Relaxed structures from a DFT study of interstitial H near the interface of HfO2 on GaN(0001)

They can include metastable forms and reference structures, such as a clean host or a free molecule. Learned potentials proposed many of the starting structures, and made any amorphous part.

A periodic cell (Ga75H5Hf36N75O73, charge +1), relaxed in r2SCAN:
264
Lattice="11.4785 0 0 -0.4415 11.47 0 0.3635 -0.1144 23.3649" pbc="T T T"
N 8.918 2.605 0.027
N 5.774 3.422 0.048
N 6.729 0.43 0.073
N 0.584 1.624 0.113
N 2.558 4.014 0.115
N 10.955 4.735 0.117
N 4.872 6.41 0.135
N 10.27 7.877 0.089
N 0.999 10.271 0.113
N 1.845 7.049 0.191
N 7.016 8.643 0.209
N 4.165 9.359 0.199
N 3.656 1.008 0.305
N 8.006 5.654 0.262
N 9.335 10.943 0.305
Ga 4.366 4.594 0.73
Ga 0.557 8.452 0.724
Ga 8.837 9.086 0.711
Ga 8.487 0.856 0.791
Ga 5.391 1.654 0.828
Ga 10.702 2.927 0.77
Ga 7.547 3.806 0.766
Ga 1.236 5.281 0.815
Ga 9.827 6.118 0.823
Ga 5.848 10.094 0.842
Ga 2.799 10.619 0.753
Ga 2.243 2.231 0.885
Ga 3.553 7.634 0.934
Ga 6.639 6.867 0.959
Ga -0.332 11.418 0.957
N 8.461 0.772 2.746
N 7.565 3.824 2.738
N 4.432 4.587 2.719
N 0.506 8.407 2.716
N 8.879 9.147 2.712
N 2.728 10.685 2.743
N 5.367 1.555 2.766
N 2.26 2.269 2.814
N 10.663 3.01 2.755
N 1.339 5.329 2.769
N 9.765 6.11 2.775
N 3.569 7.637 2.845
N 5.819 9.986 2.79
N 6.656 6.866 2.855
N -0.381 11.436 2.855
Ga 6.698 0.289 3.417
Ga 3.603 0.995 3.401
Ga 8.891 2.546 3.403
Ga 5.786 3.343 3.386
Ga 2.683 4.07 3.404
Ga 11.067 4.805 3.411
Ga 8.009 5.592 3.432
Ga 4.88 6.343 3.441
Ga 1.782 7.115 3.415
Ga 10.214 7.904 3.382
Ga 7.128 8.678 3.412
Ga 4.05 9.438 3.412
Ga 0.974 10.159 3.415
Ga 9.306 10.922 3.401
Ga 0.491 1.763 3.45
N 5.785 3.314 5.34
N 10.198 7.889 5.349
N 6.683 0.25 5.36
N 3.589 0.998 5.354
N 0.482 1.767 5.391
N 8.877 2.534 5.367
N 2.686 4.068 5.361
N 11.072 4.82 5.375
N 7.991 5.593 5.382
N 4.895 6.355 5.381
N 1.794 7.113 5.378
N 7.118 8.653 5.37
N 4.032 9.411 5.362
N 0.938 10.165 5.369
N 9.312 10.929 5.356
Ga 11.52 -0.03 5.992
Ga 8.447 0.739 6.004
Ga 5.358 1.523 5.977
Ga 2.259 2.275 5.986
Ga 10.637 3.042 6.025
Ga 7.547 3.805 6.004
Ga 4.455 4.572 5.993
Ga 1.358 5.328 6.019
Ga 9.758 6.112 6.005
Ga 6.66 6.874 6.014
Ga 3.568 7.632 6.001
Ga 0.471 8.388 6.017
Ga 8.881 9.154 6.023
Ga 5.794 9.93 5.995
Ga 2.705 10.679 5.991
N 11.514 -0.023 7.946
N 5.365 1.507 7.921
N 2.257 2.268 7.936
N 4.457 4.566 7.933
N 5.782 9.919 7.943
N 2.694 10.665 7.936
N 8.447 0.715 7.958
N 10.635 3.037 7.994
N 7.54 3.793 7.963
N 1.352 5.321 7.998
N 9.74 6.107 7.966
N 6.644 6.873 7.979
N 3.564 7.622 7.963
N 0.451 8.383 7.979
N 8.879 9.152 7.986
Ga 3.599 0.986 8.526
Ga 6.672 0.221 8.582
Ga 0.502 1.745 8.584
Ga 8.855 2.496 8.574
Ga 5.755 3.289 8.583
Ga 2.718 4.041 8.58
Ga 11.038 4.838 8.616
Ga 7.974 5.59 8.582
Ga 4.872 6.332 8.61
Ga 1.796 7.129 8.586
Ga 7.105 8.67 8.618
Ga 4.028 9.406 8.59
Ga 0.919 10.18 8.565
Ga 9.333 10.926 8.643
Ga 10.168 7.87 8.667
N 3.625 0.973 10.443
N 6.68 0.208 10.529
N 8.843 2.469 10.542
N 5.732 3.284 10.53
N 2.739 4.031 10.535
N 7.936 5.575 10.536
N 0.915 10.185 10.505
N 0.521 1.748 10.557
N 11.005 4.844 10.621
N 4.842 6.317 10.579
N 1.776 7.125 10.562
N 7.098 8.688 10.567
N 4.022 9.404 10.551
N 9.355 10.925 10.618
N 10.153 7.85 10.656
Ga 7.5 3.765 11.043
Ga 1.366 5.285 11.004
Ga 5.365 1.487 11.149
Ga 2.34 2.229 11.089
Ga 10.623 3.009 11.05
Ga 6.625 6.902 11.075
Ga 0.448 8.436 11.126
Ga 2.691 10.697 11.089
Ga 8.417 0.664 11.182
Ga 3.555 7.637 11.153
Ga 11.561 -0.037 11.26
Ga 5.761 9.948 11.257
Ga 4.466 4.534 11.354
Ga 9.622 6.093 11.353
Ga 8.846 9.156 11.355
O 1.721 5.338 12.823
O 2.491 2.065 12.936
O 10.545 2.755 12.901
O 7.498 3.645 12.912
O 6.445 6.96 12.919
H 8.824 9.23 12.91
O 2.61 10.877 12.906
O 5.383 1.319 12.956
O 0.676 8.634 13.005
O 0.372 0.017 13.139
O 8.312 0.607 13.121
O 3.465 7.766 13.063
O 5.709 9.959 13.129
O 4.774 4.451 13.229
O 9.04 6.098 13.169
H 1.504 4.562 13.457
Hf 0.698 1.935 13.934
Hf 8.805 2.461 13.915
Hf 1.65 7.095 13.883
Hf 6.806 5.28 14.031
Hf 3.92 0.873 14.106
Hf 5.205 8.122 14.157
Hf 1.238 10.192 14.327
O 1.323 3.708 14.631
O 0.035 6.103 14.705
Hf 6.971 11.026 14.669
O 5.183 6.264 14.872
O 6.904 8.955 14.967
O 8.883 4.14 15.058
Hf 9.574 6.184 15.093
Hf 4.083 4.53 15.223
O 1.855 1.015 15.293
O 10.439 1.803 15.346
O 3.017 10.594 15.278
O 2.597 5.99 15.372
O 5.668 0.315 15.539
O 1.507 8.312 15.503
O 7.813 1.701 15.595
O 4.147 2.397 15.602
O 6.077 4.102 15.721
O 7.62 6.397 15.747
O -0.095 10.194 15.818
O 8.599 10.644 15.92
O 4.287 8.437 16.102
Hf 0.818 4.837 16.204
O 9.775 7.909 16.322
Hf 10.7 0.153 16.669
Hf 6.094 2.133 16.737
Hf 7.817 8.665 16.7
O 10.162 5.15 16.831
Hf 9.416 3.113 16.898
Hf 4.271 10.377 16.854
O 2.623 4.076 16.956
Hf 2.96 7.193 17.017
Hf 2.543 1.949 17.089
O 4.548 5.608 17.149
O 6.319 10.087 17.135
Hf 0.07 8.611 17.199
O 11.578 3.328 17.309
Hf 6.674 5.448 17.447
O 0.838 6.513 17.429
O 7.559 3.485 17.596
O 3.59 0.388 17.838
O 0.92 0.993 17.753
O 2.079 8.9 17.929
O 9.822 1.443 18.041
O 6.727 7.465 18.01
O 4.421 2.695 18.227
O 10.631 10.191 18.178
O 6.205 0.845 18.33
O 8.508 5.939 18.661
O 8.252 9.437 18.682
Hf 3.724 4.58 18.794
Hf 10.478 5.76 18.774
O 4.505 9.815 18.866
O 3.11 6.62 18.998
Hf 11.557 2.273 19.145
O 10.778 7.724 19.114
O 5.785 4.843 19.232
Hf 6.474 10.49 19.159
O 2.004 3.178 19.294
O 10.174 3.832 19.433
Hf 4.434 1.006 19.698
Hf 7.873 7.543 19.804
Hf 2.929 8.909 19.761
Hf 9.726 10.428 19.943
O 11.456 0.562 20.313
O 8.454 0.122 20.405
O 6.496 8.92 20.517
O 2.526 10.696 20.493
O 5.625 2.423 20.727
O 5.848 -0.01 20.769
O 3.86 4.641 20.949
O 1.494 7.926 20.923
O 1.275 5.246 20.992
O 10.003 5.959 20.957
O 9.135 8.668 20.966
O 2.892 1.574 21.119
O 4.093 7.848 21.064
O 11.584 2.866 21.228
O 7.973 3.444 21.182
Hf 6.128 4.351 21.151
O 6.873 6.401 21.203
O 11.246 9.842 21.224
Hf 10.961 7.802 21.3
Hf 7.215 1.304 21.492
Hf 2.046 3.4 21.474
Hf 2.719 6.426 21.542
Hf 1.482 -0.055 21.601
Hf 9.981 3.993 21.564
Hf 5.783 8.024 22.125
H 8.246 5.773 22.637
H 3.993 0.996 22.654
H 9.78 10.852 22.657

A periodic cell (Ga75H5Hf36N75O73, net moment 1 μB), relaxed in r2SCAN:
264
Lattice="11.4785 0 0 -0.4415 11.47 0 0.3635 -0.1144 23.3649" pbc="T T T"
N 8.941 2.595 0.045
N 6.715 0.417 0.062
N 0.571 1.585 0.145
N 5.772 3.371 0.051
N 2.559 3.975 0.087
N 10.97 4.721 0.119
N 4.885 6.374 0.09
N 1.827 7.019 0.135
N 10.252 7.867 0.074
N 0.997 10.245 0.091
N 8.008 5.629 0.245
N 7 8.63 0.185
N 4.16 9.338 0.185
N 9.326 10.921 0.304
N 3.667 0.97 0.353
Ga 4.367 4.561 0.71
Ga 0.548 8.427 0.703
Ga 8.816 9.072 0.711
Ga 8.479 0.839 0.772
Ga 10.727 2.904 0.796
Ga 7.54 3.781 0.767
Ga 1.249 5.251 0.795
Ga 9.831 6.104 0.814
Ga 5.838 10.075 0.83
Ga 2.797 10.587 0.761
Ga 5.39 1.621 0.861
Ga 2.241 2.194 0.881
Ga 6.631 6.852 0.931
Ga 3.552 7.599 0.886
Ga -0.341 11.386 0.966
N 8.463 0.755 2.735
N 7.569 3.808 2.735
N 4.437 4.567 2.703
N 1.348 5.309 2.75
N 0.506 8.387 2.696
N 8.876 9.129 2.707
N 2.723 10.658 2.747
N 5.374 1.534 2.791
N 2.261 2.251 2.813
N 10.67 2.995 2.765
N 9.77 6.095 2.764
N 6.658 6.849 2.833
N 3.571 7.614 2.807
N 5.818 9.969 2.781
N -0.38 11.409 2.862
Ga 6.707 0.265 3.42
Ga 3.603 0.972 3.398
Ga 8.896 2.528 3.399
Ga 5.791 3.328 3.387
Ga 2.689 4.051 3.395
Ga 11.075 4.792 3.404
Ga 8.013 5.58 3.42
Ga 4.882 6.326 3.421
Ga 1.788 7.097 3.394
Ga 10.216 7.888 3.377
Ga 7.125 8.659 3.403
Ga 4.051 9.412 3.402
Ga 0.974 10.133 3.419
Ga 9.304 10.905 3.402
Ga 0.496 1.741 3.452
N 5.798 3.301 5.342
N 10.206 7.877 5.347
N 6.695 0.229 5.364
N 3.594 0.98 5.35
N 0.489 1.751 5.393
N 8.891 2.518 5.364
N 2.696 4.054 5.354
N 11.081 4.807 5.368
N 8.004 5.584 5.371
N 4.902 6.345 5.367
N 1.803 7.103 5.357
N 7.123 8.641 5.361
N 4.039 9.396 5.359
N 0.944 10.149 5.374
N 9.317 10.917 5.359
Ga 8.455 0.729 6.008
Ga 5.364 1.502 5.963
Ga 2.266 2.259 5.977
Ga 10.651 3.031 6.028
Ga 7.567 3.796 5.991
Ga 4.465 4.563 5.983
Ga 1.366 5.322 6.003
Ga 9.77 6.097 6.007
Ga 6.671 6.862 6.002
Ga 3.572 7.618 5.994
Ga 0.482 8.371 6.015
Ga 8.883 9.141 6.021
Ga 5.801 9.912 5.999
Ga 2.712 10.666 5.992
Ga 11.084 11.427 5.995
N 5.371 1.484 7.909
N 2.266 2.258 7.927
N 7.574 3.79 7.95
N 4.474 4.562 7.929
N 2.702 10.666 7.945
N 11.522 -0.027 7.956
N 8.455 0.713 7.968
N 10.659 3.034 8.007
N 1.365 5.321 7.976
N 9.76 6.094 7.975
N 6.664 6.868 7.968
N 3.566 7.616 7.961
N 0.469 8.37 7.98
N 8.88 9.146 7.986
N 5.791 9.904 7.955
Ga 3.605 0.99 8.533
Ga 5.792 3.266 8.523
Ga 2.714 4.038 8.54
Ga 6.68 0.211 8.582
Ga 0.521 1.74 8.597
Ga 8.882 2.493 8.58
Ga 11.076 4.837 8.636
Ga 7.988 5.589 8.584
Ga 4.894 6.345 8.587
Ga 1.805 7.108 8.604
Ga 7.114 8.653 8.636
Ga 4.029 9.399 8.588
Ga 0.926 10.168 8.563
Ga 9.338 10.918 8.642
Ga 10.179 7.869 8.654
N 6.687 0.2 10.542
N 3.626 0.996 10.466
N 5.798 3.245 10.455
N 2.752 4.024 10.485
N 7.956 5.582 10.545
N 0.919 10.177 10.505
N 0.555 1.747 10.591
N 8.881 2.468 10.565
N 4.869 6.343 10.56
N 1.786 7.102 10.602
N 10.164 7.863 10.629
N 7.099 8.674 10.604
N 4.014 9.406 10.556
N 9.358 10.923 10.618
N 11.077 4.848 10.66
Ga 7.534 3.771 11.028
Ga 2.359 2.26 11.124
Ga 10.662 3.019 11.07
Ga 4.516 4.517 11.114
Ga 1.442 5.261 11.126
Ga 6.646 6.89 11.15
Ga 0.451 8.427 11.124
Ga 2.687 10.706 11.076
Ga 8.428 0.661 11.182
Ga 5.378 1.489 11.152
Ga 3.557 7.641 11.178
Ga 5.754 9.941 11.245
Ga 11.562 -0.044 11.253
Ga 9.674 6.104 11.325
Ga 8.864 9.15 11.36
O 10.594 2.804 12.938
O 7.496 3.643 12.907
O 2.045 5.204 12.942
H 8.845 9.237 12.911
O 2.498 11.01 12.87
O 5.331 1.323 12.961
O 4.794 4.27 12.963
O 6.345 6.921 13.01
O 0.645 8.612 13.006
O 0.316 0.038 13.137
O 8.299 0.618 13.138
O 2.514 2.395 13.054
O 9.138 6.184 13.103
O 3.435 7.77 13.088
O 5.581 9.973 13.132
H 4.32 6.229 13.697
Hf 8.828 2.48 13.899
Hf 1.523 6.993 13.859
Hf 0.667 1.871 13.983
Hf 6.538 5.073 14.075
Hf 3.926 0.798 14.164
Hf 5.229 8.25 14.156
Hf 3.26 4.175 14.313
Hf 1.25 10.155 14.348
O 4.678 6.048 14.587
O 11.418 5.962 14.669
Hf 6.963 11.156 14.744
O 6.925 9.06 14.943
Hf 9.424 6.185 15.036
O 8.863 4.113 15.06
O 1.861 0.758 15.159
O 1.454 3.349 15.215
O 3.122 10.419 15.163
O 10.466 1.832 15.364
O 2.418 5.831 15.391
O 3.958 2.502 15.472
O 1.523 8.221 15.459
O 5.577 0.421 15.552
O 7.791 1.707 15.57
O 7.409 6.35 15.576
O 6.024 4.102 15.728
O -0.126 10.103 15.815
O 8.603 10.737 15.921
O 4.372 8.395 16.084
O 9.697 7.924 16.249
Hf 0.689 4.922 16.325
Hf 10.781 0.162 16.686
Hf 5.981 2.241 16.721
Hf 7.858 8.831 16.682
O 9.979 5.22 16.845
Hf 9.342 3.101 16.919
Hf 3.012 7.139 16.913
Hf 4.219 10.414 16.865
Hf 2.512 2.207 17.081
O 6.277 10.202 17.094
O 4.659 5.839 17.236
Hf 0.016 8.56 17.221
O 2.417 4.327 17.366
Hf 6.674 5.473 17.418
O 0.724 6.568 17.491
O 0.862 1.17 17.585
O 7.51 3.459 17.59
O 11.386 3.562 17.594
O 3.56 0.511 17.718
O 2.073 8.906 17.824
O 6.878 7.52 17.914
O 9.806 1.41 18.038
O 4.431 2.843 18.1
O 10.66 10.196 18.209
O 6.116 0.911 18.33
O 8.214 9.572 18.664
Hf 3.816 4.769 18.784
Hf 10.395 5.622 18.849
O 8.426 5.827 18.787
O 4.463 9.802 18.822
O 3.094 6.746 18.975
O 10.494 7.656 19.094
Hf 11.516 2.257 19.206
O 5.854 4.889 19.24
Hf 6.399 10.574 19.16
O 2.126 2.696 19.312
Hf 4.322 1.151 19.64
O 10.045 3.717 19.611
Hf 7.901 7.588 19.733
Hf 2.875 8.897 19.682
Hf 9.659 10.48 19.955
O 11.404 0.569 20.337
O 2.383 10.7 20.345
O 8.363 0.17 20.424
O 6.448 8.932 20.446
O 5.719 0.06 20.727
O 5.546 2.51 20.675
O 1.392 5.126 20.697
O 1.381 7.881 20.827
O 3.905 4.703 20.938
O 10.062 5.904 21.035
O 9.061 8.733 20.983
O 4.017 7.88 21.082
O 7.918 3.428 21.246
Hf 6.137 4.42 21.162
O 6.898 6.459 21.172
O 11.193 9.85 21.215
O 2.963 1.485 21.317
O 11.661 2.884 21.268
Hf 10.867 7.824 21.29
Hf 2.133 3.346 21.428
Hf 7.097 1.35 21.495
Hf 2.647 6.434 21.462
Hf 1.47 -0.081 21.61
Hf 9.969 3.93 21.663
Hf 5.774 8.03 22.07
H 8.263 5.76 22.621
H 3.99 0.955 22.7
H 9.787 10.82 22.657

A periodic cell (Ga75H5Hf36N75O73, charge +1), relaxed in r2SCAN:
264
Lattice="11.4785 0 0 -0.4415 11.47 0 0.3635 -0.1144 23.3649" pbc="T T T"
N 6.724 0.441 0.066
N 0.588 1.639 0.133
N 8.923 2.62 0.056
N 5.759 3.437 0.06
N 2.559 4.027 0.142
N 10.956 4.746 0.148
N 4.874 6.416 0.135
N 10.27 7.886 0.082
N 1.001 10.28 0.103
N 1.845 7.062 0.198
N 7.015 8.649 0.206
N 4.167 9.369 0.19
N 3.654 1.018 0.305
N 8.005 5.657 0.264
N 9.334 10.955 0.296
Ga 4.356 4.609 0.747
Ga 0.553 8.463 0.72
Ga 8.836 9.096 0.7
Ga 2.801 10.628 0.748
Ga 8.483 0.867 0.787
Ga 5.386 1.663 0.828
Ga 10.708 2.936 0.796
Ga 7.537 3.813 0.779
Ga 1.233 5.294 0.827
Ga 9.824 6.134 0.827
Ga 5.844 10.1 0.835
Ga 2.245 2.239 0.901
Ga 3.558 7.651 0.928
Ga -0.332 11.429 0.95
Ga 6.637 6.875 0.962
N 8.45 0.783 2.743
N 7.553 3.836 2.746
N 4.423 4.6 2.73
N 0.495 8.42 2.71
N 8.87 9.159 2.704
N 2.719 10.696 2.737
N 5.359 1.566 2.767
N 2.251 2.279 2.826
N 10.653 3.021 2.771
N 1.329 5.342 2.778
N 9.752 6.124 2.778
N 3.563 7.649 2.84
N 5.811 9.997 2.785
N -0.392 11.445 2.849
N 6.647 6.878 2.856
Ga 6.689 0.299 3.416
Ga 3.596 1.003 3.401
Ga 8.878 2.556 3.406
Ga 5.774 3.353 3.391
Ga 2.671 4.083 3.407
Ga 11.053 4.819 3.411
Ga 7.998 5.604 3.435
Ga 4.871 6.357 3.44
Ga 1.773 7.131 3.408
Ga 10.203 7.919 3.378
Ga 7.12 8.691 3.408
Ga 4.041 9.45 3.406
Ga 0.963 10.171 3.409
Ga 9.295 10.933 3.397
Ga 0.48 1.77 3.452
N 5.769 3.326 5.344
N 10.179 7.903 5.343
N 6.668 0.262 5.36
N 3.574 1.007 5.353
N 0.46 1.776 5.39
N 8.857 2.545 5.368
N 2.668 4.08 5.362
N 11.047 4.832 5.371
N 7.972 5.604 5.384
N 4.88 6.368 5.379
N 1.778 7.131 5.367
N 7.103 8.665 5.367
N 4.017 9.425 5.356
N 0.92 10.179 5.361
N 9.293 10.942 5.353
Ga 11.501 -0.02 5.988
Ga 8.431 0.752 6.007
Ga 5.341 1.534 5.974
Ga 2.237 2.282 5.974
Ga 10.617 3.054 6.022
Ga 7.531 3.817 6.007
Ga 4.437 4.585 5.988
Ga 1.333 5.346 6.001
Ga 9.739 6.127 6.003
Ga 6.644 6.887 6.012
Ga 3.552 7.645 5.99
Ga 0.451 8.403 6.007
Ga 8.863 9.166 6.022
Ga 5.778 9.942 5.989
Ga 2.685 10.689 5.985
N 11.488 -0.015 7.941
N 5.341 1.52 7.92
N 2.224 2.273 7.92
N 4.429 4.58 7.93
N 3.544 7.635 7.948
N 5.761 9.932 7.936
N 2.667 10.675 7.93
N 8.426 0.732 7.965
N 10.607 3.049 7.989
N 7.517 3.806 7.97
N 1.314 5.343 7.965
N 9.712 6.124 7.962
N 6.624 6.884 7.979
N 0.423 8.398 7.964
N 8.856 9.164 7.985
Ga 3.57 0.998 8.509
Ga 2.665 4.059 8.533
Ga 6.649 0.232 8.576
Ga 0.467 1.753 8.576
Ga 8.834 2.513 8.588
Ga 5.73 3.302 8.573
Ga 11.01 4.852 8.608
Ga 7.954 5.603 8.587
Ga 4.85 6.351 8.593
Ga 1.77 7.144 8.564
Ga 7.083 8.682 8.613
Ga 4.004 9.419 8.576
Ga 0.889 10.187 8.564
Ga 9.31 10.937 8.643
Ga 10.147 7.883 8.667
N 3.588 0.988 10.425
N 6.651 0.22 10.524
N 5.693 3.306 10.531
N 2.659 4.041 10.466
N 7.913 5.587 10.544
N 1.754 7.149 10.513
N 3.996 9.419 10.535
N 0.879 10.19 10.505
N 0.474 1.75 10.55
N 8.814 2.492 10.57
N 10.959 4.856 10.595
N 4.819 6.336 10.58
N 7.069 8.697 10.56
N 9.325 10.936 10.617
N 10.128 7.862 10.66
Ga 2.286 2.243 11.038
Ga 1.315 5.313 11.026
Ga 5.326 1.495 11.131
Ga 10.607 3.033 11.07
Ga 7.461 3.787 11.06
Ga 6.61 6.912 11.084
Ga 3.514 7.656 11.134
Ga 0.433 8.432 11.138
Ga 2.656 10.707 11.062
Ga 8.391 0.678 11.173
Ga 4.364 4.557 11.214
Ga 5.732 9.954 11.244
Ga 11.531 -0.035 11.276
Ga 8.819 9.167 11.349
Ga 9.607 6.104 11.352
O 1.545 5.341 12.798
O 5.356 1.321 12.933
O 2.485 2.157 12.901
O 10.583 2.777 12.936
O 7.437 3.674 12.942
O 6.514 6.965 12.928
H 8.783 9.255 12.907
O 2.574 10.891 12.874
O 3.478 7.757 13.046
O 0.685 8.563 13.011
O 8.308 0.631 13.11
H 3.515 3.437 13.06
O 4.161 4.194 13.146
O 5.681 9.934 13.121
O 0.354 0.016 13.153
O 9.041 6.106 13.2
Hf 1.68 6.956 13.818
Hf 0.754 1.916 13.922
Hf 8.813 2.478 13.917
Hf 3.975 0.729 14.129
Hf 6.993 5.327 14.12
Hf 5.207 8.091 14.138
Hf 1.268 10.116 14.348
O 5.147 6.088 14.627
Hf 6.989 11.017 14.645
O 0.052 5.991 14.752
O 8.84 4.172 15.048
O 6.895 8.957 14.966
Hf 9.635 6.26 15.121
O 1.978 0.779 15.151
O 1.509 3.266 15.193
O 3.146 10.369 15.175
Hf 4.093 4.506 15.332
O 10.439 1.857 15.382
O 2.589 5.937 15.383
O 5.674 0.267 15.53
O 4.195 2.37 15.55
O 1.461 8.245 15.529
O 7.804 1.689 15.564
O 6.113 4.09 15.709
O 7.625 6.443 15.772
O -0.08 10.2 15.83
O 8.593 10.66 15.909
O 4.36 8.309 16.11
Hf 0.827 4.835 16.242
O 9.787 7.966 16.289
Hf 10.697 0.16 16.672
Hf 6.101 2.102 16.732
Hf 7.811 8.668 16.71
O 10.068 5.212 16.819
Hf 2.554 1.998 16.916
Hf 9.409 3.127 16.907
Hf 4.279 10.31 16.851
Hf 2.954 7.162 17.02
O 2.664 4.144 17.089
O 4.616 5.624 17.136
Hf 0.087 8.6 17.199
O 6.319 10.055 17.156
Hf 6.719 5.419 17.514
O 0.845 6.483 17.483
O 0.893 1.174 17.615
O 7.558 3.437 17.606
O 11.454 3.59 17.575
O 3.592 0.379 17.717
O 2.12 8.892 17.908
O 9.836 1.463 18.043
O 6.792 7.443 18.043
O 4.415 2.679 18.192
O 10.685 10.216 18.187
O 6.209 0.828 18.321
O 8.514 5.851 18.709
O 8.286 9.444 18.676
Hf 3.749 4.58 18.842
Hf 10.514 5.642 18.796
O 4.51 9.807 18.867
O 3.141 6.608 19.001
O 10.709 7.653 19.099
Hf 11.567 2.313 19.203
Hf 6.486 10.47 19.174
O 5.801 4.821 19.255
O 2.005 3.225 19.385
Hf 4.412 0.997 19.64
O 10.097 3.776 19.584
Hf 7.954 7.507 19.816
Hf 2.938 8.898 19.759
Hf 9.741 10.433 19.943
O 11.485 0.564 20.295
O 8.453 0.117 20.405
O 2.52 10.707 20.433
O 6.534 8.892 20.503
O 5.83 -0.016 20.743
O 5.593 2.418 20.717
O 1.498 7.92 20.898
O 3.867 4.658 20.99
O 1.258 5.262 21.038
O 9.975 5.958 20.99
O 9.155 8.688 20.984
O 2.891 1.563 21.127
O 4.096 7.856 21.073
O 7.939 3.413 21.233
Hf 6.121 4.335 21.2
O 6.891 6.39 21.205
O 11.274 9.832 21.194
O 11.584 2.863 21.29
Hf 10.966 7.783 21.287
Hf 7.189 1.293 21.475
Hf 2.039 3.396 21.509
Hf 1.501 -0.06 21.589
Hf 9.956 3.983 21.639
Hf 2.721 6.428 21.56
Hf 5.804 8.014 22.108
H 8.237 5.784 22.641
H 9.774 10.869 22.648
H 3.984 1.015 22.654
